Computed values

- Cs2RbCaF5 (Immm, orthorhombic): r²SCAN + SOC valence-band spin-splitting energy 0.00 meV, valence-band spin-splitting strength αv 0.00 eV Å, conduction-electron spin splitting 0.00 meV, conduction-band spin-splitting coefficient α 0.00 eV Å
- La2Pt4CuSi3 (P-4m2): r2SCAN meta-GGA shortest Pt–Si bond length 2.40 Å, shortest Pt–Cu bond length 2.50 Å, shortest La–Cu bond length 3.20 Å
- Ni5Ir3 (Cmmm, orthorhombic): r2SCAN meta-GGA Drude plasma energy ħΩ_p 4.91 eV, √⟨v_F²⟩ 2.91 ×10⁵ m/s, ρλ 6.74 ×10⁻¹⁶ Ω m², smallest intraband plasma frequency 4.53 eV, maximum plasma frequency 5.12 eV, ρ × λ (best axis) 6.12 ×10⁻¹⁶ Ω m²
- Gd2Ag (I4/mmm, tetragonal): r2SCAN meta-GGA shortest Gd–Ag bond length 3.16 Å